Within r2SCAN+D3(BJ), Mg2HgZnS4 (P3m1, no. 156) (at 4 GPa) (remark: without LO-TO splitting) is found to have a highest zone-center phonon of 422 cm-1.
TaWGeSi3 (P4mm) was studied in PET-OMAD-S (machine-learned potential) (remark: without LO-TO splitting), where its highest zone-center phonon equals 367 cm-1.
TiIrRhIn (I-4m2, no. 119) (+1% biaxial strain in the (001) plane) was studied in r²SCAN (remark: without LO-TO splitting), where its highest zone-center phonon equals 233 cm-1.
VMnGa (I4mm, no. 107) (on the lattice of VMnAl) was studied in r²SCAN (remark: without LO-TO splitting), where its highest zone-center phonon equals 355 cm-1.
Within r²SCAN, Ra4SbP3H4 (R3m, no. 160) (remark: without LO-TO splitting) is found to have a highest zone-center phonon of 2214 cm-1.
Ta4FeCo (I422, no. 97) was studied in SevenNet-0 (machine-learned potential) (remark: without LO-TO splitting), where its highest zone-center phonon equals 239 cm-1.
Ba2YAgO4 (P4/mmm, no. 123) was studied in PBEsol (remark: without LO-TO splitting), where its highest zone-center phonon equals 642 cm-1.
Within MACE-MPA-0 (machine-learned potential), WCo2Ni (P4/mmm) (remark: without LO-TO splitting) is found to have a highest zone-center phonon of 254 cm-1.